Relaxed structures from a DFT study of an In vacancy near the interface of Al2O3 on As-terminated In0.5Ga0.5As(001)

They can include metastable forms and reference structures, such as a clean host or a free molecule. Learned potentials proposed many of the starting structures, and made any amorphous part.

A periodic cell (Al58As56Ga24H4In23O81, charge -1), relaxed in r2SCAN:
246
Lattice="11.849 0 0 0 11.7451 0 -0.5169 -0.4714 31.2563" pbc="T T T"
As 7.92 2.086 0.244
As 4.155 4.759 0.224
As 1.097 1.177 0.3
As 8.293 7.592 0.329
H 5.282 5.771 0.374
As 0.67 6.53 0.543
As 3.548 9.296 0.613
As 9.624 9.692 0.659
As 11.309 4.436 1.231
Ga 2.585 11.465 1.378
In 5.876 8.688 1.562
In 5.709 2.962 1.707
Ga 8.609 0.079 1.836
Ga 2.678 5.876 1.874
In 11.687 8.648 1.943
Ga 9.242 5.806 2.022
As 4.029 1.311 2.933
As 10.229 1.601 2.922
As 1.167 4.351 3.125
As 7.405 4.407 3.139
As 4.224 7.261 3.224
As 7.236 10.239 3.208
As 1.425 10.209 3.255
As 10.118 7.391 3.613
In 11.503 -0.047 4.518
Ga 2.626 2.69 4.48
Ga 8.727 2.76 4.513
In 5.605 0.012 4.609
In 5.712 5.716 4.691
Ga 2.796 8.724 4.663
Ga 8.579 8.838 4.794
In 11.69 5.778 4.889
As 4.007 4.208 6.014
As 1.328 1.303 6.077
As 7.299 1.4 6.073
As 9.98 4.255 6.141
As 4.122 10.213 6.142
As 1.469 7.29 6.213
As 7.25 7.255 6.171
As 10.02 10.267 6.171
In 5.658 2.817 7.54
Ga 2.724 -0.105 7.583
Ga 8.638 -0.042 7.589
In 11.634 2.816 7.567
Ga 2.772 5.725 7.573
Ga 8.642 5.772 7.588
In 5.687 8.739 7.64
In 11.618 8.74 7.603
As 1.381 4.293 9.048
As 7.249 4.31 9.045
As 4.102 1.35 9.073
As 10.029 1.373 9.063
As 4.104 7.199 9.059
As 10.012 7.242 9.065
As 1.378 10.184 9.09
As 7.313 10.213 9.081
In 11.62 -0.09 10.542
Ga 2.745 2.838 10.514
Ga 8.662 2.852 10.48
In 11.595 5.736 10.512
Ga 2.73 8.649 10.513
Ga 8.665 8.735 10.542
In 5.719 -0.094 10.57
In 5.675 5.763 10.563
As 1.359 1.415 11.988
As 7.333 1.433 12.004
As 10.032 4.238 12.013
As 1.333 7.193 11.987
As 7.281 7.25 11.999
As 4.148 10.081 11.965
As 10.051 10.189 12.036
As 4.095 4.268 12.05
Ga 2.764 -0.134 13.289
Ga 8.633 5.733 13.389
Ga 8.729 0.004 13.462
In 5.766 2.865 13.544
Ga 2.644 5.699 13.467
In -0.215 8.674 13.495
In -0.208 2.825 13.577
In 5.719 8.672 13.57
As 4.117 1.261 14.78
As 1.407 10.266 14.808
As 3.982 7.143 14.919
As 9.947 7.154 14.866
As 7.387 10.292 14.879
As 7.3 4.438 15.048
As 10.101 1.361 15.129
As 1.36 4.269 15.125
Ga 8.759 8.797 16.299
Ga 2.832 8.881 16.27
In 5.604 -0.187 16.366
Ga 2.764 2.545 16.396
Ga 8.675 2.94 16.456
In 11.505 5.801 16.477
In -0.112 -0.214 16.598
In 5.495 5.745 16.554
As 0.733 7.993 17.497
As 6.57 7.983 17.511
H 8.408 0.337 17.735
As 4.549 3.541 17.73
As 2.099 0.599 17.769
As 7.302 1.377 17.77
As 10.618 9.482 17.913
As 4.658 9.613 17.869
As 9.987 4.511 18.249
H 1.05 7.7 18.95
Al 3.014 3.948 19.437
O 9.612 -0.231 19.747
O 1.413 4.667 19.757
O 6.885 5.893 19.822
Al -0.164 3.758 19.865
Al 6.924 7.842 19.904
O -0.002 1.971 19.971
Al 8.64 5.706 19.977
Al 1.576 1.065 20.071
Al 7.461 1.748 20.199
O 6.952 9.614 20.189
O 4.524 0.348 20.335
O 8.781 7.483 20.402
Al 10.406 1.061 20.508
O 9.132 2.339 20.53
Al 8.344 10.669 20.517
O 2.754 2.488 20.613
O 3.828 5.158 20.562
Al 5.637 10.819 20.63
O 6.087 2.787 20.726
Al 4.487 1.956 20.794
Al 5.482 5.743 20.874
O 7.137 0.166 20.955
Al 2.141 5.837 21.044
O 5.462 7.511 21.083
O 1.153 -0.11 21.28
O 2.647 7.516 21.405
O 11.148 3.877 21.593
O 8.742 4.959 21.61
O 0.396 6.394 21.602
Al 9.861 8.241 21.658
O -0.289 8.899 21.84
O 9.145 9.868 21.877
Al 9.342 3.327 22.025
Al 4.155 8.313 22.015
O 4.757 10.027 22.025
O 10.51 0.745 22.287
O 6.242 5.128 22.406
Al 1.097 7.858 22.385
Al 0.674 10.409 22.37
O 4.399 2.663 22.517
Al 6.178 3.329 22.477
O 1.993 4.768 22.512
Al 0.19 4.994 22.634
O 7.802 2.556 22.656
Al 2.719 3.221 22.826
Al 7.928 5.898 22.928
O 9.312 7.154 22.987
O 1.958 9.4 23.027
Al 9.754 10.843 23.221
O 1.241 2.427 23.348
Al 11.417 1.837 23.361
Al 4.817 10.967 23.59
O 5.905 0.746 23.739
O 10.112 3.005 23.684
O 4.118 7.699 23.716
O 11.431 10.727 23.819
O 8.491 0.016 24.014
Al 7.488 1.472 24.019
O 3.555 0.497 24.124
O 1.244 7.307 24.086
O 7.109 7.071 24.206
O 6.12 3.147 24.323
O -0.388 5.167 24.326
O 8.319 4.853 24.397
O 6.164 10.01 24.382
Al 4.648 1.925 24.459
O 9.086 9.432 24.523
O 3.229 3.296 24.65
Al 8.832 7.711 24.621
Al 2.599 8.565 24.57
Al 5.416 7.165 24.777
Al 9.971 4.298 24.914
O 3.794 9.946 24.853
O -0.045 1.377 25.039
Al 7.747 10.439 24.976
Al 6.7 4.598 25.143
Al 1.509 2.37 25.264
O 5.144 5.465 25.285
Al 0.826 6.099 25.32
Al -0.118 -0.32 25.418
Al 3.045 -0.32 25.682
O 7.914 1.649 25.809
Al 3.628 4.604 25.843
O 2.476 5.867 25.936
O 1.379 10.707 25.928
O 9.587 6.947 25.956
Al 5.354 9.82 26.004
O 2.478 1.276 26.284
O 4.957 1.957 26.271
O 0.951 3.64 26.307
O 5.369 8.058 26.31
O 2.261 8.409 26.327
O 10.327 -0.007 26.497
O 9.877 3.44 26.453
Al 9.548 1.629 26.602
O 7.149 10.218 26.608
Al 6.572 2.295 26.788
O 6.863 4.062 26.786
O 0.305 6.696 26.901
O 4.457 11.095 26.87
Al 10.592 7.527 27.257
O 11.162 9.221 27.278
Al 1.163 9.534 27.366
O 3.539 3.835 27.468
Al 2.16 6.948 27.484
Al 3.491 2.012 27.568
Al 1.087 3.611 28.046
Al 5.247 7.565 28.043
Al 10.656 10.796 28.027
O 3.863 6.48 28.231
Al 9.711 3.663 28.29
Al 7.719 9.98 28.281
O 9.403 1.896 28.365
O 6.923 1.974 28.44
Al 6.8 4.792 28.401
O 6.633 6.53 28.444
O 8.435 8.422 28.383
O 0.504 11.084 28.379
O 1.88 2.098 28.615
Al 4.774 11.19 28.645
O 1.676 5.275 28.711
O 1.794 8.393 28.666
O 9.071 11.081 28.745
O 11.336 4.067 28.797
O 10.363 6.713 28.841
O 4.745 9.106 28.755
O 4.475 1.301 28.902
O 8.504 4.835 28.855
Al 3.651 4.858 28.999
O 6.566 11.129 29.022
O 3.007 10.973 29.144
Al 8.018 0.767 29.245
O 5.446 4.05 29.231
Al 8.471 6.834 29.15
Al 1.577 0.401 29.428
Al -0.055 5.72 29.382
Al 3.103 9.222 29.572
Al 5.691 2.305 29.725
H 9.604 9.375 30.501

A periodic cell (Al58As56Ga24H4In23O81, charge -3), relaxed in r2SCAN:
246
Lattice="11.849 0 0 0 11.7451 0 -0.5169 -0.4714 31.2563" pbc="T T T"
As 4.18 5.344 0.17
H 5.616 5.857 0.2
As 0.74 0.637 0.268
As 8.349 1.867 0.324
As 10.066 3.644 0.35
As 8.218 7.524 0.306
As 0.747 6.266 0.616
As 3.737 9.513 0.641
As 9.726 9.488 0.65
Ga 2.946 7.178 1.11
In 5.418 2.882 1.206
As 0.011 2.582 1.709
In 6.032 8.663 1.697
Ga 8.91 11.635 1.73
Ga 8.989 5.498 1.826
Ga 2.492 11.45 1.758
In 11.659 8.275 1.938
As 7.217 4.088 2.937
As 3.878 1.453 2.977
As 10.351 1.271 3.176
As 4.292 7.266 3.221
As 7.448 10.232 3.225
As 1.359 9.905 3.302
As 10.236 6.785 3.525
In 5.585 -0.025 4.495
Ga 8.721 2.748 4.495
Ga 2.454 2.929 4.646
In 0.347 5.045 4.574
In 5.706 5.513 4.552
Ga 8.749 8.469 4.69
Ga 2.887 8.6 4.727
In 11.723 11.439 4.776
As 7.349 1.259 5.981
As 10.103 4.132 6.024
As 1.472 7.023 6.032
As 4.111 4.126 6.099
As 7.259 7.05 6.058
As 10.046 9.99 6.146
As 4.185 10.152 6.104
As 1.435 1.225 6.176
In 5.765 2.679 7.546
Ga 8.713 5.607 7.482
In 11.704 8.471 7.537
Ga 8.649 11.503 7.526
In 11.586 2.644 7.593
Ga 2.799 5.645 7.564
In 5.73 8.582 7.552
Ga 2.817 11.521 7.629
As 10.015 1.166 9.048
As 1.382 4.166 8.989
As 7.335 4.185 9.017
As 10.06 7.026 8.985
As 4.141 7.094 9.032
As 1.427 9.996 9.02
As 7.326 10.048 9.018
As 4.183 1.232 9.071
Ga 8.713 8.539 10.436
Ga 2.762 2.727 10.463
Ga 8.686 2.694 10.483
In 5.697 5.617 10.535
In 11.62 5.568 10.517
Ga 2.77 8.521 10.517
In 11.661 11.455 10.504
In 5.774 11.503 10.562
As 1.388 1.275 11.917
As 7.289 7.141 11.938
As 10.078 9.947 11.927
As 7.359 1.282 11.999
As 4.093 4.129 12.007
As 10.047 4.088 12.017
As 1.359 7.054 11.971
As 4.178 9.962 11.96
Ga 2.796 11.514 13.281
Ga 8.594 5.61 13.355
Ga 8.822 11.539 13.358
In 5.779 2.753 13.523
Ga 2.664 5.561 13.468
In -0.191 8.536 13.484
In -0.195 2.625 13.567
In 5.744 8.542 13.575
As 4.14 1.161 14.798
As 9.936 7.028 14.831
As 1.432 10.155 14.777
As 7.404 10.194 14.842
As 3.988 7.026 14.923
As 10.093 1.116 15.015
As 7.287 4.322 14.999
As 1.344 4.133 15.115
Ga 8.766 8.698 16.264
Ga 2.855 8.793 16.254
In 5.692 -0.234 16.404
Ga 2.759 2.436 16.414
Ga 8.96 2.977 16.369
In 5.557 5.653 16.53
In 11.464 5.679 16.484
In -0.106 11.425 16.54
As 0.733 7.904 17.448
As 6.584 7.922 17.533
H 8.462 0.358 17.724
As 7.384 1.428 17.687
As 2.067 0.526 17.807
As 4.516 3.478 17.788
As 10.617 9.391 17.87
As 4.661 9.551 17.858
As 9.985 4.643 18.427
H 1.046 7.599 18.903
Al 3.006 4.031 19.461
O 9.655 -0.176 19.781
O 1.423 4.749 19.814
Al -0.179 3.877 19.938
O 6.94 5.973 19.917
Al 6.931 7.913 19.936
O -0.008 2.073 19.982
Al 1.547 1.135 20.078
Al 7.464 1.819 20.112
Al 8.716 5.837 20.086
O 6.947 9.695 20.187
O 4.523 0.434 20.34
Al 10.398 1.163 20.505
O 8.75 7.622 20.502
Al 8.345 10.75 20.511
O 9.108 2.415 20.567
O 3.844 5.236 20.584
Al 5.642 10.91 20.625
Al 4.509 2.067 20.715
O 2.728 2.569 20.677
O 6.128 2.872 20.719
O 7.142 0.255 20.935
Al 5.504 5.818 20.911
Al 2.151 5.915 21.076
O 5.458 7.588 21.113
O 1.109 -0.017 21.308
O 2.639 7.603 21.423
O 0.398 6.455 21.636
O 11.183 3.861 21.713
O 8.773 5.044 21.715
Al 9.827 8.362 21.742
O -0.308 8.978 21.857
O 9.118 9.998 21.931
Al 4.154 8.399 22.02
O 4.752 10.116 22.031
Al 9.313 3.385 22.08
O 10.481 0.876 22.308
Al 1.08 7.941 22.383
Al 0.645 10.487 22.381
O 4.424 2.735 22.494
Al 6.182 3.392 22.477
O 2.012 4.847 22.547
O 6.236 5.198 22.453
O 7.791 2.632 22.719
Al 2.728 3.264 22.741
Al 0.204 5.064 22.675
Al 7.918 5.983 22.991
O 1.937 9.49 23.037
O 9.306 7.254 23.062
Al 9.739 11.054 23.197
Al 11.413 2.002 23.338
O 1.26 2.509 23.342
Al 4.802 11.058 23.593
O 4.103 7.785 23.729
O 5.885 0.819 23.781
O 10.065 3.086 23.766
O 11.393 10.815 23.816
O 8.472 0.131 24.075
O 3.531 0.588 24.143
Al 7.444 1.58 24.092
O 1.228 7.401 24.085
O 7.086 7.172 24.231
O 6.101 3.206 24.341
O 11.44 5.253 24.351
O 6.143 10.102 24.398
Al 4.635 2.012 24.475
O 8.286 4.946 24.472
O 3.236 3.358 24.645
Al 2.584 8.645 24.567
O 9.054 9.519 24.614
Al 8.798 7.808 24.682
Al 5.398 7.238 24.79
O 3.767 10.038 24.855
O -0.04 1.476 25.006
Al 9.944 4.396 24.973
Al 7.723 10.534 25.01
Al 1.518 2.458 25.236
Al 6.671 4.638 25.185
O 5.13 5.538 25.315
Al 0.809 6.193 25.305
Al -0.138 -0.208 25.392
Al 3.011 -0.236 25.687
Al 3.594 4.681 25.832
O 7.86 1.712 25.901
O 2.454 5.954 25.908
O 1.338 10.799 25.944
O 9.539 7.013 26.011
Al 5.319 9.915 26.006
O 2.44 1.357 26.307
O 4.942 2.032 26.308
O 0.948 3.717 26.289
O 5.346 8.157 26.309
O 2.239 8.499 26.329
O 10.331 0.105 26.493
O 9.858 3.533 26.512
Al 9.532 1.738 26.603
O 7.085 10.334 26.642
O 6.83 4.095 26.822
Al 6.536 2.339 26.926
O 0.29 6.808 26.868
O 4.387 11.151 26.902
Al 10.587 7.586 27.275
O 11.136 9.294 27.289
Al 1.127 9.598 27.346
O 3.453 3.924 27.47
Al 2.122 7.016 27.477
Al 3.466 2.108 27.555
Al 1.089 3.743 28.025
Al 5.223 7.66 28.03
Al 10.623 10.872 27.995
O 3.832 6.596 28.16
Al 7.66 10.069 28.312
O 9.389 1.951 28.366
Al 9.705 3.725 28.404
Al 6.758 4.865 28.407
O 6.585 6.6 28.422
O 8.346 8.502 28.429
O 0.465 11.173 28.406
O 6.883 2.067 28.617
O 1.822 2.186 28.668
O 1.647 5.419 28.666
O 1.764 8.496 28.675
O 9.047 11.133 28.712
Al 4.738 11.279 28.666
O 11.351 4.168 28.789
O 8.469 4.938 28.833
O 4.702 9.194 28.77
O 4.426 1.367 28.858
O 10.35 6.802 28.867
Al 3.636 5.008 28.99
Al 8.433 6.888 29.129
O 6.521 11.214 29.086
O 5.379 4.122 29.173
Al 8.091 0.86 29.267
O 2.965 11.079 29.254
Al 1.528 0.511 29.4
Al -0.069 5.805 29.482
Al 3.07 9.302 29.567
Al 5.52 2.414 29.816
H 9.724 9.198 30.5

A periodic cell (Al58As56Ga24H4In23O81, charge -3), relaxed in r2SCAN:
246
Lattice="11.849 0 0 0 11.7451 0 -0.5169 -0.4714 31.2563" pbc="T T T"
As 8.339 7.664 0.271
As 1.017 0.624 0.421
As 8.866 1.654 0.39
H 5.015 5.323 0.43
As 0.206 6.106 0.624
As 3.61 9.392 0.626
As 9.951 9.535 0.605
In 6.471 2.596 1.163
As 11.633 2.477 1.531
In 5.909 8.542 1.552
Ga 2.394 5.482 1.731
Ga 2.94 11.509 1.712
Ga 9.435 5.982 1.775
In 0.237 8.47 1.765
Ga 8.964 11.472 1.799
As 4.518 1.341 2.873
As 7.739 4.26 2.871
As 4.223 6.917 3.02
As 1.382 3.773 3.204
As 7.458 10.002 3.187
As 10.434 1.14 3.276
As 1.667 10.014 3.294
As 10.437 7.304 3.533
In 5.945 5.513 4.443
Ga 3.071 2.58 4.539
Ga 8.91 2.734 4.494
Ga 3.035 8.444 4.607
In 5.844 11.551 4.552
In 0.008 5.463 4.73
Ga 8.805 8.599 4.776
In 0.084 11.402 4.813
As 7.522 1.24 5.999
As 4.356 4.1 6.035
As 1.708 1.189 6.144
As 10.172 4.085 6.148
As 1.629 7.016 6.091
As 7.409 7.033 6.078
As 4.322 10.009 6.069
As 10.196 10.044 6.215
In 5.914 2.635 7.544
Ga 2.974 5.563 7.532
In 0.004 2.636 7.556
Ga 8.798 5.596 7.556
In -0.021 8.473 7.568
In 5.883 8.548 7.577
Ga 2.98 11.429 7.608
Ga 8.823 11.552 7.575
As 1.563 4.153 9.016
As 10.178 7.031 9.021
As 4.271 7.055 9.03
As 1.555 9.982 9.049
As 7.473 10.055 9.028
As 4.323 1.179 9.065
As 10.208 1.221 9.05
As 7.432 4.157 9.061
Ga 2.91 2.674 10.476
Ga 8.832 2.701 10.495
In -0.105 5.551 10.508
Ga 2.892 8.489 10.514
Ga 8.825 8.552 10.47
In -0.066 11.457 10.514
In 5.804 5.597 10.562
In 5.902 11.477 10.574
As 1.493 1.27 11.942
As 7.478 1.285 12.003
As 4.202 4.109 12.035
As 10.162 4.101 12.038
As 1.464 7.043 11.975
As 7.392 7.134 11.961
As 4.283 9.948 11.97
As 10.178 9.988 11.963
Ga 2.885 11.493 13.285
Ga 8.906 -0.174 13.406
Ga 8.699 5.612 13.375
In 5.886 2.734 13.537
Ga 2.751 5.545 13.474
In -0.096 8.533 13.474
In -0.101 2.63 13.579
In 5.836 8.528 13.583
As 4.202 1.167 14.799
As 10.02 7.052 14.841
As 1.498 10.158 14.785
As 4.064 7.017 14.924
As 7.482 10.197 14.856
As 7.364 4.335 15.028
As 10.174 1.174 15.08
As 1.415 4.141 15.135
Ga 2.91 8.777 16.243
Ga 8.839 8.709 16.285
Ga 2.807 2.428 16.422
Ga 8.902 2.936 16.434
In 5.72 11.483 16.378
In 11.533 5.702 16.493
In 5.599 5.648 16.56
In -0.044 11.418 16.561
As 0.795 7.91 17.476
As 6.627 7.933 17.523
As 7.352 1.404 17.72
H 8.443 0.35 17.77
As 2.105 0.532 17.83
As 4.522 3.485 17.825
As 4.69 9.548 17.846
As 10.678 9.393 17.904
As 9.941 4.642 18.36
H 1.12 7.61 18.928
Al 2.949 4.04 19.446
O 9.598 -0.194 19.775
O 1.357 4.752 19.776
Al -0.235 3.858 19.899
O 6.868 5.981 19.9
Al 6.88 7.926 19.931
O -0.067 2.057 19.964
Al 1.5 1.138 20.083
Al 7.407 1.819 20.14
Al 8.64 5.831 20.056
O 6.89 9.704 20.201
O 4.482 0.453 20.341
Al 10.346 1.14 20.512
O 8.707 7.614 20.472
Al 8.288 10.755 20.527
O 9.058 2.405 20.559
O 3.773 5.263 20.556
Al 5.587 10.921 20.642
Al 4.452 2.09 20.703
O 2.666 2.584 20.665
O 6.078 2.885 20.718
Al 5.432 5.836 20.898
O 7.09 0.259 20.958
Al 2.079 5.941 21.041
O 5.397 7.605 21.103
O 1.05 -0.009 21.314
O 2.577 7.625 21.408
O 11.103 3.905 21.648
O 0.331 6.481 21.597
O 8.697 5.054 21.69
Al 9.769 8.361 21.722
O 11.47 8.992 21.856
O 9.051 9.989 21.934
Al 4.091 8.412 22.018
O 4.675 10.133 22.03
Al 9.249 3.395 22.052
O 10.425 0.845 22.305
O 6.164 5.216 22.437
Al 1.018 7.958 22.372
Al 0.558 10.505 22.393
O 4.357 2.768 22.478
Al 6.112 3.412 22.475
O 1.942 4.872 22.508
Al 0.133 5.082 22.63
O 7.723 2.648 22.717
Al 2.66 3.292 22.724
Al 7.839 5.994 22.977
O 9.22 7.27 23.045
O 1.855 9.507 23.04
Al 11.35 1.976 23.322
O 1.177 2.552 23.31
Al 9.639 10.996 23.259
Al 4.706 11.081 23.596
O 10.015 3.089 23.71
O 4.03 7.806 23.725
O 5.795 0.841 23.795
O 11.316 10.809 23.845
O 8.388 0.167 24.084
O 3.444 0.624 24.138
Al 7.349 1.61 24.104
O 1.171 7.395 24.062
O 7.002 7.19 24.215
O 6.032 3.227 24.338
O 11.356 5.277 24.302
O 6.043 10.116 24.392
Al 4.553 2.044 24.495
O 8.213 4.955 24.454
O 3.154 3.4 24.629
Al 2.501 8.66 24.568
O 8.952 9.566 24.57
Al 8.699 7.845 24.655
Al 5.318 7.253 24.791
Al 9.879 4.391 24.907
O 3.67 10.069 24.857
O -0.086 1.486 24.983
Al 7.611 10.573 25.005
Al 1.435 2.504 25.209
Al 6.605 4.647 25.2
O 5.063 5.55 25.323
Al 0.741 6.184 25.283
Al -0.212 -0.181 25.408
Al 2.927 -0.191 25.689
Al 3.514 4.711 25.836
O 7.717 1.713 25.934
O 2.389 5.998 25.913
O 9.426 7.081 26.001
Al 5.217 9.934 26.011
O 1.264 10.857 25.982
O 0.838 3.784 26.237
O 2.359 1.416 26.282
O 4.842 2.114 26.331
O 5.239 8.171 26.305
O 2.139 8.544 26.326
O 9.754 3.524 26.436
O 10.243 0.148 26.483
Al 9.385 1.729 26.622
O 6.984 10.34 26.628
O 6.764 4.126 26.847
O 0.194 6.846 26.81
O 4.319 11.222 26.879
Al 6.428 2.373 27
Al 10.512 7.638 27.234
O 11.054 9.346 27.264
Al 1.045 9.658 27.369
O 3.3 3.97 27.477
Al 2.005 7.073 27.475
Al 3.336 2.157 27.566
Al 0.968 3.775 27.985
Al 5.116 7.694 28.037
Al 10.51 10.906 27.992
O 3.707 6.644 28.212
Al 9.569 3.782 28.26
Al 7.563 10.117 28.296
O 9.219 2.032 28.359
Al 6.665 4.929 28.424
O 6.512 6.669 28.426
O 8.287 8.568 28.418
O 0.332 11.223 28.44
O 1.669 2.212 28.624
Al 4.633 -0.401 28.654
O 6.732 2.165 28.716
O 11.202 4.151 28.747
O 1.469 5.475 28.656
O 1.667 8.543 28.675
O 4.619 9.251 28.732
O 8.928 11.205 28.662
O 8.388 4.975 28.833
O 10.275 6.835 28.817
O 4.287 1.438 28.882
Al 3.474 5.047 29.008
O 6.421 11.288 29.047
Al 8.377 6.952 29.103
O 5.238 4.279 29.176
O 2.857 11.108 29.186
Al 7.911 0.883 29.323
Al 1.435 0.545 29.406
Al -0.228 5.774 29.459
Al 2.994 9.341 29.58
Al 5.297 2.57 29.864
H 9.732 9.457 30.436
As 3.259 4.102 31.24

A periodic cell (Al58As56Ga24H4In23O81, charge +1), relaxed in HSE06:
246
Lattice="11.849 0 0 0 11.7451 0 -0.5169 -0.4714 31.2563" pbc="T T T"
As 7.985 2.1 0.233
As 4.116 4.71 0.167
As 8.12 7.78 0.237
As 0.932 0.793 0.383
H 5.188 5.765 0.39
As 0.393 6.291 0.572
As 9.658 9.684 0.621
As 3.448 9.377 0.652
As 11.715 2.739 1.492
In 5.715 2.954 1.6
In 5.746 8.762 1.631
Ga 8.586 0.019 1.667
Ga 2.479 5.717 1.735
In 0.011 8.579 1.703
Ga 2.716 11.485 1.687
Ga 8.739 6.244 2.072
As 4.179 1.313 3.011
As 10.25 1.387 3.044
As 1.325 3.971 3.145
As 7.395 4.401 3.072
As 4.136 7.11 3.12
As 7.324 10.198 3.191
As 1.42 10.089 3.29
As 10.262 7.387 3.497
Ga 8.788 2.85 4.538
Ga 2.803 2.658 4.624
In 5.702 11.644 4.643
In 11.711 5.575 4.702
In 5.694 5.71 4.674
Ga 2.83 8.591 4.652
In 11.657 11.569 4.677
Ga 8.68 8.748 4.787
As 7.381 1.37 6.018
As 1.435 1.264 6.137
As 4.137 4.167 6.095
As 1.453 7.12 6.104
As 7.28 7.213 6.133
As 4.15 10.125 6.11
As 10.049 4.227 6.157
As 10.063 10.187 6.201
Ga 8.689 -0.08 7.6
In 5.773 2.76 7.586
In 11.694 2.761 7.602
Ga 2.8 5.674 7.579
Ga 8.668 5.749 7.598
In 11.689 8.616 7.582
In 5.729 8.692 7.64
Ga 2.793 11.555 7.623
As 4.139 7.157 9.041
As 4.177 1.29 9.07
As 10.079 1.325 9.066
As 1.419 4.256 9.058
As 7.316 4.274 9.065
As 10.056 7.193 9.063
As 1.416 10.094 9.072
As 7.342 10.18 9.065
In 11.669 -0.159 10.537
Ga 2.798 2.788 10.516
Ga 8.72 2.813 10.51
In 11.632 5.695 10.538
Ga 2.777 8.598 10.531
Ga 8.704 8.703 10.543
In 5.768 -0.143 10.599
In 5.704 5.723 10.565
As 1.393 1.368 11.969
As 7.368 1.399 12.011
As 4.136 4.227 12.045
As 10.079 4.201 12.03
As 1.367 7.159 11.995
As 7.305 7.22 11.985
As 4.19 10.038 11.973
As 10.088 10.152 12.032
Ga 2.803 -0.165 13.292
Ga 8.658 5.705 13.392
Ga 8.767 -0.027 13.476
Ga 2.68 5.66 13.477
In -0.181 8.647 13.506
In -0.163 2.778 13.585
In 5.799 2.832 13.557
In 5.757 8.633 13.586
As 4.141 1.244 14.788
As 1.433 10.247 14.806
As 4.018 7.112 14.924
As 9.973 7.135 14.86
As 7.406 10.267 14.881
As 7.315 4.418 15.049
As 10.134 1.336 15.136
As 1.38 4.243 15.126
Ga 8.784 8.778 16.3
Ga 2.856 8.858 16.265
In 5.626 -0.203 16.366
Ga 2.778 2.527 16.408
Ga 8.702 2.931 16.464
In 11.523 5.785 16.475
In -0.076 -0.231 16.602
In 5.517 5.72 16.576
As 0.744 7.98 17.475
As 6.579 7.976 17.507
H 8.43 0.328 17.74
As 2.132 0.576 17.784
As 7.319 1.363 17.763
As 4.564 3.513 17.754
As 10.646 9.47 17.897
As 4.677 9.599 17.854
As 9.992 4.511 18.242
H 1.067 7.683 18.925
Al 3.015 3.957 19.45
O 9.606 -0.235 19.748
O 1.415 4.668 19.762
O 6.882 5.913 19.834
Al -0.16 3.752 19.865
Al 6.917 7.856 19.908
O -0.006 1.965 19.969
Al 8.637 5.725 19.974
Al 1.568 1.057 20.083
Al 7.46 1.75 20.193
O 6.939 9.628 20.195
O 4.522 0.357 20.334
O 8.777 7.498 20.405
Al 10.399 1.057 20.506
O 9.128 2.34 20.529
Al 8.333 10.68 20.52
O 3.829 5.173 20.566
Al 5.632 10.833 20.641
O 2.75 2.503 20.67
O 6.093 2.796 20.725
Al 4.498 1.966 20.783
Al 5.48 5.76 20.882
O 7.129 0.176 20.958
Al 2.14 5.848 21.05
O 5.457 7.525 21.097
O 1.13 -0.11 21.291
O 2.643 7.528 21.42
O 11.151 3.874 21.591
O 8.748 4.971 21.603
O 0.401 6.396 21.606
Al 9.837 8.258 21.669
O -0.31 8.895 21.857
O 9.131 9.886 21.886
Al 9.337 3.334 22.014
Al 4.149 8.329 22.02
O 4.739 10.048 22.034
O 10.498 0.745 22.288
O 6.246 5.138 22.412
Al 1.088 7.862 22.389
Al 0.642 10.409 22.372
O 4.415 2.662 22.522
Al 6.181 3.338 22.474
O 1.995 4.767 22.506
Al 0.199 4.991 22.627
O 7.796 2.567 22.659
Al 2.711 3.2 22.747
Al 7.929 5.902 22.919
O 9.266 7.18 22.996
O 1.927 9.411 23.04
Al 9.732 10.861 23.227
Al 11.417 1.85 23.334
O 1.24 2.435 23.327
Al 4.787 10.99 23.596
O 10.109 3.008 23.668
O 4.106 7.739 23.731
O 5.891 0.759 23.767
O 11.407 10.736 23.833
O 8.469 0.028 24.028
Al 7.475 1.488 24.018
O 3.537 0.526 24.142
O 1.247 7.308 24.088
O 6.12 3.171 24.332
O -0.389 5.177 24.32
O 7.083 7.038 24.261
Al 4.635 1.955 24.445
O 8.33 4.866 24.384
O 6.119 10.017 24.392
O 9.036 9.442 24.536
O 3.213 3.306 24.631
Al 8.796 7.721 24.634
Al 2.581 8.578 24.562
Al 5.386 7.194 24.8
Al 9.97 4.299 24.881
O 3.754 9.983 24.87
O -0.041 1.408 25.019
Al 7.702 10.455 24.969
Al 6.687 4.664 25.101
Al 1.517 2.404 25.231
O 5.109 5.489 25.281
Al 0.827 6.103 25.315
Al -0.132 -0.278 25.406
Al 3.016 -0.282 25.692
O 7.908 1.68 25.807
Al 3.602 4.618 25.814
O 2.473 5.898 25.952
O 9.561 6.999 25.983
Al 5.307 9.857 26.009
O 1.344 10.767 25.993
O 2.452 1.315 26.304
O 4.94 1.989 26.272
O 0.961 3.671 26.288
O 5.326 8.098 26.334
O 2.223 8.445 26.321
O 9.875 3.466 26.435
O 10.333 0.044 26.502
Al 9.537 1.668 26.586
O 7.099 10.266 26.609
Al 6.561 2.36 26.741
O 6.85 4.122 26.753
O 0.308 6.721 26.897
O 4.401 11.116 26.902
Al 10.613 7.55 27.242
O 11.152 9.257 27.296
Al 1.138 9.553 27.359
Al 3.497 2.051 27.542
O 3.517 3.863 27.459
Al 2.147 6.989 27.473
Al 1.068 3.661 28.022
Al 10.623 10.831 28.009
Al 5.215 7.618 28.063
Al 9.693 3.717 28.25
O 3.835 6.533 28.26
Al 7.673 10.039 28.272
O 9.375 1.948 28.353
O 6.896 2.04 28.411
Al 6.776 4.841 28.361
O 6.609 6.576 28.437
O 8.367 8.488 28.433
O 0.44 11.133 28.476
O 1.837 2.141 28.657
O 1.667 5.293 28.719
O 1.79 8.456 28.668
O 9.04 11.13 28.723
Al 4.744 11.24 28.658
O 11.316 4.103 28.77
O 8.481 4.889 28.822
O 10.338 6.757 28.827
O 4.71 9.16 28.802
O 4.445 1.353 28.91
Al 3.61 4.894 28.966
O 6.537 11.2 29.023
Al 8.454 6.861 29.072
Al 7.997 0.826 29.183
O 5.438 4.106 29.222
O 2.972 11.059 29.231
Al 1.544 0.484 29.391
Al -0.08 5.746 29.415
Al 3.07 9.287 29.592
Al 5.672 2.368 29.677
H 9.469 9.411 30.423
